First-principles data

r2SCAN+rVV10 gives the band of the rock of CH3 bonded to N (mixed with the antisymmetric deformation of CH3 bonded to N; the highest in wavenumber of 3 such; 3 modes per cell) at the reacting site after the step Si-H* + Hf(NMe2)4 → Si-Hf(NMe2)3* + HNMe2 on H-passivated 4H-SiC(0001) with one H per top-layer Si atom (1.0 nm² cell) (remark: not checked against measurements; the product may have lower forms) an infrared band strength per cell for out-of-plane polarisation of 5.7 km/mol.
r2SCAN+rVV10 predicts that antipolar orthorhombic (Pbca) Hf0.5Zr0.5O2 doped with 6.25 cat.% Mg, charge-compensated by oxygen vacancies on 3.12% of the O sites (clamped to the polar phase's (111) plane at 0% biaxial strain, in its own lowest orientation, one quasi-random Hf15Zr15Mg2O62 cell) has a volume per cation site of 33.26 Å³ and an in-plane film stress, averaged over the two in-plane directions (tensile > 0) of 0.8 GPa.
LAK on r2SCAN geometries gives an In atom (bonded to 7 O; to 6 O without the defect; 2.98 Å from the defect) at an O vacancy with one H 2.1 Å away (charge -1; as H on metal; the missing O was bonded to 2 Ga and 1 Zn; the metals nearest to the vacant site are Ga at 1.6 Å, Zn at 1.9 Å, Ga at 1.9 Å, Ga at 2.7 Å and Zn at 3.4 Å) in amorphous 2:1:1 indium-gallium-zinc oxide (remark: such values missed their lab check, which had only other elements; a learned potential made the glass; it may ionize in a larger cell; metals trap two of the electrons, and in HSE06 such forms are almost never as stable as charge +1) an indium-115 quadrupolar coupling C_Q of -189 MHz.
RPBE ΔSCF on r2SCAN+rVV10 geometries predicts that a surface Co atom (bonded to 9 Co, and to O of the adsorbate; 0.1 Å above the adsorbate-free surface's top heavy atom; one of 2 alike) beside the adsorbed product of the step H2O → OH* + H* (H2O dissociates at a bond to H) on clean Co(0001) surface (coverage 1.19 per nm²) (remark: its calibration, in a metal, may not carry over; the product may have lower forms; about the mean of a spin-split line) has an E_B(Co 2p3/2) (E_F = 0, calibrated to one experimental line) of 778.15 eV.
r2SCAN on r2SCAN+rVV10 geometries predicts that a C atom (bonded to O, and to O and Hf of the surface) of intact adsorbed CO on bare (001) surface of monoclinic HfO2 (coverage 0.95 per nm²) (remark: the surface is metastable, as it has a lower form; a bond of the surface opens) has a ground-state partial charge on C from Bader analysis of 1.19 e.
finite-field PBEsol gives those unreacted Si-H bonds that were held in place (7 per cell) around the step Si-H* + AlMe3 → Si-AlMe2* + CH4 on Si(100)-(2×1):H with one H bonded to each Si of every dimer (1.2 nm² cell) (remark: not checked against measurements; each bond is taken as a local mode) a total infrared stretching intensity before the reaction step, polarised perpendicular to the surface of 95 km/mol.
r2SCAN ΔSCF on r2SCAN+rVV10 geometries predicts that an O atom (bonded to Mo) of intact adsorbed MoOCl4 on hydroxylated anatase TiO2 (001) facet with 4.7 singly coordinated OH groups per nm² (coverage 0.78 per nm²) (remark: not checked against measurements; the real surface's full reconstruction is left out; less sure, as electrons probably drifted into a level that the hole pulls down) has an O 1s core-level shift (CLS) from the line of O bound to Mo in gas-phase MoOCl4 of -1.62 eV and a final-state component ΔE_final of the O 1s shift from O bonded to Mo in MoOCl4 gas of -1.26 eV.
optB86b-vdW on r2SCAN geometries gives Rh substituting for N in NV in #187 (rich limits set by the pure elements or spontaneous vacancies, ignoring other compounds) (remark: not checked against measurements; may not be converged with the cell's size) a dissolution energy of Rh from bulk Rh (V-rich) of 6.54 eV and a dissolution energy of Rh from bulk Rh (N-rich) of 9.27 eV.
ωB97M-V//ωB97X-D3(BJ) gives the gas-phase dissociation MgCp(vinyl)⁻ → MgCp + C2H3⁻ (remark: not checked against measurements; the ion is at best metastable) a ΔE of dissociation at 0 K of 2.35 eV.
PBEsol ΔSCF on r2SCAN+rVV10 geometries gives an F atom (bonded to W, and to Al of the surface; accepting an H bond from N) of intact adsorbed WF6 on AlN(10-10), with one OH on each top Al and one H on each top N (coverage 1.08 per nm²) (remark: not checked against measurements; the surface is metastable, as it has a lower form; partly dissociated, with a bond stretched by over 18%; at best metastable, as a reacted form is lower; a bond of the surface opens) a F 1s core-level shift (CLS) from the line of F bound to W in gas-phase WF6 of -2.54 eV.
HSE06 on r2SCAN geometries predicts that a Zn atom (bonded to 4 O; 3.22 Å from the defect) at an O vacancy holding one H (charge +1; as H on metal; the missing O was bonded to 1 Ga and 2 Zn; nearest metals Zn at 1.7 Å, Zn at 1.9 Å, Ga at 2.4 Å, Zn at 2.8 Å and Zn at 2.8 Å) in amorphous gallium zinc oxide with an atomic Ga:Zn ratio of 1:5 (remark: such values missed their lab check; a learned potential made the glass) has a zinc-67 quadrupolar coupling C_Q of -8.2 MHz.
r2SCAN+rVV10//rev-vdW-DF2 predicts that the step Mo((CH3)3CN)2(N(CH3)2)2* ⟶ Mo((CH3)3CN)2(N(CH3)2)* + N(CH3)2* over Mo(321) bearing 9.0 × 10¹⁴ NH cm⁻² (1.67 nm² cell) (remark: the same calculation in rev-vdW-DF2 missed its lab check on clean surfaces' barriers; the layer rearranges into a higher form than its reference, and a lower one may exist; the search may have missed a lower arrangement of the layer) has a transition-state destabilization relative to the clean surface, both energies referenced to the gas (positive = less stable) of 3.07 eV.
hybrid DFT (HSE06) gives Fe substituting for Zr in m-O2Zr (charge -2, spin 2, about C1 symmetry, nucleus: O with 3 Zr at 2.11 to 2.21 Å and 1 Fe at 2.24 Å, 2.24 Å from the atom with the most spin, mean of 2 alike) a site-projected net spin of p character (PAW sphere) of 0.015 electrons.
DFT (r2SCAN) gives an In atom (neighbours O at 2.08, 2.12, 2.13, 2.15 and 2.17 Å; nearest metal Zn at 3.02 Å; 4.37 Å from the defect) at an O vacancy with one H 2.4 Å away (charge 0; as H on metal; the missing O was bonded to 2 In and 2 Zn; the metals nearest to the vacant site are In at 1.8 Å, In at 2.0 Å, In at 2.5 Å, Zn at 2.5 Å and Zn at 2.8 Å) in amorphous 5:1:6 indium-gallium-zinc oxide (remark: a learned potential made the glass; it may ionize in a larger cell; this form is never the stable one in HSE06) a site-projected s spin magnetisation (PAW sphere) of 0.002 electrons, a spin-up minus spin-down p occupancy of the atom's PAW sphere of 0.002 electrons and a local d spin magnetization in the PAW sphere of 0.001 electrons.
r2SCAN+rVV10 predicts that the reaction Hf-O + H2 → Hf-H + H-O of one molecule with one Hf-O bond in amorphous Hf2Si2O5N2 (at one 2.11 Å bond picked as typical, with the attacked Hf bonded to 4 O and 2 N, and the leaving O to 1 Si and 2 Hf at angles of 97° and 100° to the bond) (remark: barely checked against measurements; a learned potential made the glass; other bonds change too; probably about 0.2 eV too low, to judge by coupled cluster on molecules; the search is unsure in glasses with a metal) has a TS energy (relative to the isolated molecule and bare glass) of 2.55 eV.
PBEsol ΔSCF on r2SCAN+rVV10 geometries gives a Ga atom (in C2H6Ga; bonded to 2 C, and to 2 N of the surface) of the adsorbed product of the step N-H* + GaMe3 → N-GaMe2* + CH4 on TiN(111) with a full NH adlayer extending the nitrogen sublattice (coverage 1.08 per nm²) (remark: its lab check passed, but had no case like this; an idealized termination; its calibration, in a metal, may not carry over; the product may have lower forms; the hole is probably overscreened in this small cell) an E_B(Ga 2p3/2) (E_F = 0, calibrated to one experimental line) of 1116.92 eV.
HSE06 ΔSCF on r2SCAN+rVV10 geometries gives an O atom (in ClOV; bonded to V; accepting an H bond from O) of the adsorbed product of the step O-VOCl2* + H → O-VOCl* + HCl (earlier: VOCl3 binds at O-H and loses Cl as HCl) on silanol-terminated SiO2 (α-cristobalite, (101) face) with 4.9 single ≡Si–OH sites per nm² (coverage 0.61 per nm²) (remark: its lab check passed, but had no case like this; the product may have lower forms) a BE(O 1s) relative to E_vac of the surface prior to adsorption (single-line experimental calibration) of 536.82 eV and an O 1s binding energy shift relative to the substrate peak of -1.13 eV.
HSE06-D3(BJ)//r2SCAN+rVV10 predicts that the etch step (*Ge)2(*GeH)SiH + HCl(g) → (*Ge)(*GeH)SiHCl + *GeH (HCl breaking the Si-Ge back bond) on (100)-oriented Si0.5Ge0.5 with a 2×1 surface whose dimer atoms each carry one H (at the Si that starts bonded to H at 1.49, Ge at 2.38, Ge at 2.39 and Ge at 2.45 Å, whose 2.38 Å bond breaks, 1.22 nm² cell) (remark: r2SCAN+rVV10 missed its lab check on barriers; a lower path may exist; one random arrangement of the alloy) has an energy barrier from the adsorbed reactants to the transition state of 1.48 eV, a transition-state energy minus the sum of the isolated reactant energies of 1.24 eV, a reverse activation energy of 1.25 eV and an overall reaction barrier, taken as the greatest climb from any state to one after it of 1.48 eV.
harmonic transition-state theory on rev-vdW-DF2 gives the reaction Hf(CH3)(NH3)Cp2* → Hf(CH3)(NH2)Cp2* + H* on Hf/N-terminated HfN(100) (remark: this method missed its lab check on barriers) a log10 of the forward rate constant in s⁻¹ at 200 °C of 8.7, a log10 of the forward rate constant in s⁻¹ at 300 °C of 9.5, a log10 of the forward rate constant in s⁻¹ at 400 °C of 10.1 and a log10(k_rev/s⁻¹) at 300 °C, per site at unit coverages of -9.7.
hybrid DFT (HSE06) gives an added Ge atom (bonded to 3 N at 1.87 to 1.91 Å; 0.7 Å into the GaN from the interface at the Ga face (0001) of GaN) at a Ga dangling bond (backed by three N) with Ge in place of the Ga (charge +1; spin moment 1 μB; 0.7 Å into the GaN from the interface at the Ga face (0001) of GaN) in a stack of GaN with SiO2 films on its polar faces (remark: one small model of the interface) a ground-state IAO charge of Ge of 1.01 e.
r2SCAN+rVV10 gives zb-GaN:Li,Ta with Li on 12.5% and Ta on 12.5% of cation sites (stress-free, one quasi-random Ga36Li6Ta6N48 cell) a volume per cation site of 23.38 Å³.
LDA on r2SCAN+rVV10 geometries predicts that a free-standing (100) film of 6 cation layers cut from polar orthorhombic (Pca21) HfO2 (polar axis c, 1×2 cell, bare, doped with 1 Zr for Hf per 51 Å² cell, dopants in the outermost cation layer) (remark: the same calculation in r2SCAN+rVV10 missed its lab check) has a segregation energy from the film's middle (negative if favorable) of -0.106 eV per Zr.
DFT (r2SCAN) gives an O atom (bonded to 3 In; 3.92 Å from the defect) at interstitial H (charge -1; as H on metal; nearest metals In at 1.8 Å, In at 1.9 Å, Ga at 2.8 Å, In at 3.1 Å and In at 3.4 Å) in amorphous In-Ga oxide (In:Ga = 3:1) (remark: not checked against measurements; a learned potential made the glass; usually not the lowest form at this charge; without the cell's charged background, about 0.2 eV higher per unit of positive charge; with the core hole its sign may differ) an initial-state chemical shift of the O 1s binding energy from its mean in the defect-free film of -0.47 eV and an initial-state ΔBE(O 1s) vs. the same atom without the defect of 0.07 eV.
hybrid DFT (HSE06) gives Os substituting for Ga in hexagonal GaN (charge +2, spin 1/2, about Cs symmetry, nucleus: Ga with 4 N at 1.91 to 2.05 Å, 3.21 Å from the atom with the most spin, mean of 2 alike) (remark: the isotropic part lacks core polarization) an A_iso(⁶⁹Ga) of 42.3 MHz and an anisotropic part (A∥ − a_iso)/2 of the ⁶⁹Ga hyperfine interaction of 6.28 MHz.